Simulation summary

Q: What does PET-MAD-S 1.6+D3(BJ) (machine-learned potential) give for silicon tetrabromide (SiBr$_4$) in P2$_1$/c (under uniaxial strain of +1.5% in the [001] direction)?
A: The energy relative to the unstrained cell is 0.226 meV/atom and the uniaxial stress, positive in tension is 0.135 GPa.

Q: What does PBE give for In$_7$P$_3$Sb$_4$ in Imm2 (under uniaxial strain of +0.5% in the [100] direction)?
A: The energy relative to the unstrained cell is 0.134 meV/atom and the uniaxial stress, positive in tension is 0.285 GPa.

Task: estimate the Stillinger-Weber (force field) result for an ultrathin sheet of ordered W$_{0.5}$Mo$_{0.5}$S$_2$ (ε = +2% along the shortest lattice translation, zero transverse strain).
Answer: energy relative to the unstrained cell 3.980 meV/atom and uniaxial stress, positive in tension 2.219 N/m

Task: estimate the PET-OMat-S (machine-learned potential) result for Chevrel phase Mo$_6$CaS$_8$ (under uniaxial strain of +1.6% in the [0001] direction).
Answer: energy relative to the unstrained cell 2.178 meV/atom and uniaxial stress, positive in tension 2.265 GPa